Calculated properties

Crystal & Space group & Case & Theory & Remark & Result \\
\hline
HCOOH(ads) → HCOO(ads) + H(ads) on Rh(111) at a CH$_{2}$CHCH$_{2}$ precoverage of 3.0 nm⁻² & - & 1.01 nm² cell & rev-vdW-DF2 & - & O-H distance in the transition state (breaking bond) 1.39 Å; magnitude of the transition state's imaginary frequency (rigid slab) 897 cm-1; net Bader charge on the adsorbate in the transition state -0.37 e; zero-point correction to the forward barrier -0.18 eV \\
β-Ga2O3 & C2/m & C on O's site next to a vacancy of O, on the O site with 3 Ga neighbours at a mean 1.91 Å and the O site with 4 Ga neighbours at a mean 2.01 Å, net spin 1 μB at charge +1 and 0 μB at charge 0, in a metastable form at charge 0 & r²SCAN & one charge is never the lowest (negative U); a lower electronic state was found; the host also self-traps holes; such values missed their lab check & emission width at 0 K (hole capture at charge 0) 0.56 eV \\
gaseous BH2Ph & - & name: phenylborane & binary-encounter-Bethe (BEB) theory on Hartree-Fock orbitals with an ωB97M-V threshold & this method missed its lab check & peak total electron-impact ionization cross section 14.8 Å² \\
La-substituted Pbca HfO$_{2}$ (antipolar orthorhombic), La/(all cations) = 6.25%, compensating O vacancy site fraction = 1.56% & - & clamped to the polar phase's (001) plane at 0% biaxial strain, in its own lowest orientation, one quasi-random Hf30La2O63 cell & HSE06 on r2SCAN+rVV10 geometries & not checked against measurements & energy relative to the polar Pca21 film -6.4 meV per formula unit \\
a shorted capacitor of tetragonal (P4mm) PbTiO3 (001) between Ag(001) electrodes & - & 16 cation planes thick, ending in TiO2 below and PbO above, fcc Ag strained to fit the film, abrupt single-domain model, polarized toward the top interface & RPBE on r2SCAN+rVV10 geometries & the same calculation in HSE06 missed its lab check; the electrode is strained by up to 5.0%; sensitive to the k-mesh; a band edge is near the Fermi level in r2SCAN+rVV10, so carriers may spill into the film & electron barrier (interface that the polarization points away from) 0.98 eV; electron barrier (interface that the polarization points toward) 0.09 eV; hole barrier (interface that the polarization points away from) 0.76 eV; hole barrier (interface that the polarization points toward) 1.64 eV \\
a-GaZnO (Ga:Zn = 1:1) & - & O atom (bonded to 1 Ga and 3 Zn; to 1 Ga and 2 Zn without the defect; 3.09 Å from the defect) at interstitial H (charge -1; as H on metal; nearest metals Zn at 1.7 Å, Ga at 1.8 Å, Zn at 3.1 Å, Zn at 3.2 Å and Ga at 3.2 Å) & LAK on r2SCAN geometries & such values missed their lab check; a learned potential made the glass; usually not the lowest form at this charge & quadrupole coupling C_Q of ¹⁷O -3.60 MHz \\
a-InZnO (In:Zn = 1:1) & - & In atom (bonded to 5 O; 3.21 Å from the defect) at interstitial H (charge -1; as H on metal; nearest metals Zn at 1.6 Å, In at 1.9 Å, Zn at 2.2 Å, In at 3.2 Å and In at 3.2 Å) & HSE06 on r2SCAN geometries & such values missed their lab check, which had only other elements; a learned potential made the glass; usually not the lowest form at this charge; the sign means little, as η is near 1 & quadrupole coupling C_Q of ¹¹⁵In -170 MHz \\
molybdenum phosphide & P-6m2 & Pd diffusion by exchange with a vacancy, on Mo's site, paired with a vacancy of Mo & optB86b-vdW on r2SCAN geometries & the same calculation in r2SCAN missed its lab check; a structure wasn't relaxed in its final electronic state; an upper bound & activation energy of diffusion at a fixed vacancy concentration 3.70 eV \\
a bilayer of GaSe-type Ga2SSe (S-Ga-Ga-Se from the bottom) on GaS in AbbA BccB stacking & - & sites lettered from the bottom, anions in capitals, strained to a common lattice & rev-vdW-DF2 & not checked against measurements & calculated band gap 1.84 eV \\
clean NiAl(110) surface & - & ordered monolayer of the phosphonic acid C4H11O3P (R-PO(OH)2 → RPO3* + H2, R = butyl), 4.33 molecules per nm², 1 per cell & r2SCAN+rVV10 on rev-vdW-DF2 geometries & this kind of calculation missed its lab check; such changes were mostly too negative & change in work function on coating -2.25 eV \\
perovskite phase of PbTiO$_{3}$ & - & (110) film at -2% biaxial strain, space group Pm & DD-PBE0 on r2SCAN+rVV10 geometries & not checked against measurements & calculated band gap 2.76 eV \\
Si-Si oxidation in the Si(SiH$_{3}$)(OH)$_{2}$-SiH$_{3}$ silicon cluster model by H$_{2}$O$_{2}$(aq) & - & 1 further explicit water, etchant at 1 mol/L, multistep oxidation & ωB97M-V/C-PCM//B3LYP-D4 & this method missed its lab check; the change with temperature is unreliable & log10 of the Eyring rate per bond in s⁻¹ (80 °C, 1 mol/L of etchant) -5.0 \\